First-principles data

tetragonal (P42/nmc) ZrO2 with Y on 12.5% of the cation sites and compensating vacancies on 3.12% of the O sites, clamped to the polar phase's (001) plane at -2% biaxial strain, in its own lowest orientation, one quasi-random Zr28Y4O62 cell by r²SCAN+rVV10 -> mean qB(Y) 2.26 e, mean qB(Zr) 2.69 e, mean qB(O) -1.36 e
Y-doped polar orthorhombic HfO2 (Pca2₁) with Y on 6.25% of cation sites and charge-compensating vacancies on 1.56% of O sites, epitaxially strained to the (111) plane of the polar phase at +1% biaxial strain, in its own lowest-energy orientation, single Hf30Y2O63 SQS by r²SCAN+rVV10 -> mean qB(Y) 2.24 e, mean qB(Hf) 2.73 e, mean qB(O) -1.37 e